Within HSEsol, Ti3Fe2Zn (P4/mmm) (at 2.5 GPa) is found to have a lowest optical phonon at the zone centre (negative if imaginary) of 120.8 cm⁻¹.
Within DFT (r2SCAN), ordered ScSi0.75Ge0.25 (Cm) is found to have a density of 3.816 g/cm³, a mean distance to the nearest neighbour of 2.609 Å, a lattice constant a of 8.000 Å, a lattice constant b of 7.375 Å, a lattice constant c of 5.355 Å and a β of the conventional cell of 111.9 °.
Within hybrid DFT (HSE06), CdCuTeF (P4/nmm) (remark: without LO-TO splitting) is found to have a highest zone-center phonon frequency of 273 cm⁻¹.
Within DFT (PBEsol), ordered In0.75Al0.25N (Cm) is found to have a volume of 14.6 Å³ per atom.